At the r2SCAN level, a (10-12)-oriented surface of Ta2C (space group P63mc, hexagonal) shows a γ_surf of 3.2 J m⁻².
At the r2SCAN level, Ce3SiN4 (space group I4/mcm) shows an average volume per atom of 15 Å^3/atom.
According to r2SCAN, Sc4GeTe3 (space group Cmmm, orthorhombic) has a bulk modulus K of 69 GPa.
According to HSE06, Co2Mg7O9 (space group Fm-3m, cubic) has a calculated Eg of 4.3 eV.
According to HSE06, Bi2(SO4)3 (space group C2/c) has a calculated min. direct gap of 6.05 eV.
At the evGW0 level, Al4ScRbCSe6 (space group F-43m, cubic) shows a calculated Eg of 3.5 eV.
According to r2SCAN, ordered Li2MgHf0.5Zr1.5N4 (space group R-3m, rhombohedral) has a bulk modulus K of 162 GPa.
At the r2SCAN+rVV10 level, Zr5Bi3 (space group P63/mcm) (remark: the magnetic order is undecided) shows a net magnetic moment μ of 0.2 μB per atom.
At the r2SCAN level, the (0001) surface of Hf3Au2N2 (space group R-3m) shows a work function φ of 4.3 eV.
According to r2SCAN, AuTa2N (space group P-3m1, trigonal) has an average volume per atom of 15 Å^3/atom.
According to r2SCAN, the (110) surface of Y3InN (space group Pm-3m) has a work function φ of 2.7 eV.
According to r2SCAN+rVV10, Ga2Ba3C12 (space group P-6m2, hexagonal) has a density of 4.61 g/cc, an energy above the lowest-energy combination of other phases of -1 meV atom⁻¹, a cohesive energy per atom of 6.44 eV per atom and a density of states at the Fermi energy of 0.27 per eV per atom.
At the r2SCAN level, the (30-31) surface of CaNi2Zn3 (space group P6/mmm) (no spin) shows a work function φ of 3.6 eV.
At the a search for hops corrected in HSE06 (with a learned potential, which alone relaxed some or all structures) level, Al2SiO5 (space group Pnnm) (ion: Cu, by: interstitial, directions: 1) shows an Em (Cu_i, lowest-barrier path, HSE06) of 3.45 eV.
At the r2SCAN0 level, Hf15AcLaSr15O48 (space group P1, triclinic) shows a calculated Eg of 6.5 eV.
At the G₀W₀@r2SCAN level, Ba12SrO20 (space group I4/mmm, tetragonal) shows a calculated G₀W₀ quasiparticle band gap of 3.58 eV.